Simulation summary

Compound & Symmetry & System & Method & G₀W₀(r²SCAN) bandgap [eV] & Minimum direct quasiparticle gap within a single spin channel (G_0W_0, r²SCAN starting point) [eV] & Splitting between majority- and minority-spin conduction band minima in r²SCAN-based G0W0 [eV] & Spin splitting ΔE_VBM (G₀W₀/r²SCAN) [eV] \\
\hline
NiV2O6 & C2/c & start: r²SCAN & G0W0@r2SCAN & 3.64 & 3.68 & 0.00 & 0.00 \\